Formula; Space group; System; Theory; Remark; Result
Pt5 W1; Cmmm; -; PBEsol; -; volume per atom 15.1 Å^3/atom
Ni1 Pt2 Zn1; P4/mmm; nickel-site silver (AgNi), 1 in 8; r2SCAN+rVV10; -; "average DOS within approximately ±0.4 eV of the Fermi level 0.624 states/eV per atom; spin polarization P close to the Fermi level -41.91 %; total spin moment per cell 8.97 μB; maximum atom-resolved spin moment 0.963 μB"
Rh3 Sc2 Sn2; R3m; tin-site silicon (SiSn) (11-fold site), 1 in 8; WC; doubtful: it includes the strain energy of another functional's geometry; ΔE_sub 0.12 eV
Co1 Ni2 W1; I-4m2; neutral nickel vacancy defect (VNi) (site 1 of 2), 32-atom cell; HSE06; -; average DOS within approximately ±0.4 eV of the Fermi level 0.433 states/eV per atom
Ag2 Au2 Mg3; C2/m; -; HISS; -; average DOS within approximately ±0.4 eV of the Fermi level 0.226 states/eV per atom
In4 N8 Sc1 Y3; Cm; indium-site titanium (TiIn) (site 3 of 4), 1 in 8; HSE06; -; "theoretical largest eigenvalue gap in the neighborhood of the Fermi level 1.865 eV; theoretical energy gap between occupied and unoccupied states 0.000 eV"
Ir1 O3 Sr1; P63mc; -; r2SCAN; -; formation enthalpy -1.76 eV/atom
Nb1 Ti2 (0 0 1) surface; I4/mmm; 4.4 Å film; HISS; doubtful: it includes the strain energy of another functional's geometry; surface energy σ 1.75 J/m^2
half-Heusler TaCoSn (1 1 0) surface; -; 10.4 Å film; r2SCAN; -; "average nearest-neighbor distance 2.491 Å; slab thickness between the outermost nuclei 8.831 Å; separation of the closest pair of atoms 2.394 Å"
Ni1 P2 Si1; P3m1; silicon-site antimony (SbSi), 1 in 9; HSE06; -; average DOS within approximately ±0.4 eV of the Fermi level 0.241 states/eV per atom
Ge1 La3 Pd3 (0 1 0) surface; Imm2; 6.5 Å film; r2SCAN+SOC; -; work function φ 3.15 eV
Zr3ZnIn2; P4/mmm; (110) surface, 4.4 Å film; HSE06; -; work function φ 3.79 eV